Calculated properties

first intermediate in Al–N bond rupture by aqueous HF₂⁻ attack on an Al(OH)F(H₂O)–NHAl(OH)₂(H₂O) cluster representing AlN, 3 further explicit waters, etchant at 1 mol/L, a path on which the metal first binds the new group; at this point: with the bond whole and a new group other than water on the metal
functional: B3LYP-D4/C-PCM
Al–N distance to the leaving group: 1.993 Å

the transition state of the gas-phase ligand exchange Mo(N(CH3)2)4 + AlH3 → MoH(N(CH3)2)3 + AlH2(N(CH3)2), singlet path, step 1 of 2
functional: ωB97X-D3(BJ)
Al-N internuclear distance for the bond formed in going from reactants to products: 3.59 Å
Al-N MBO (bond formed on reaction): 0.03

transition state of the gas-phase ligand exchange Mo((CH3)3CN)2(N(CH3)2)2 + AlH3 → MoH((CH3)3CN)2(N(CH3)2) + AlH2(N(CH3)2), singlet path, step 2 of 2
functional: ωB97X-V
Al-N internuclear distance for the bond formed in going from reactants to products: 1.88 Å
Al-N MBO (bond formed on reaction): 0.75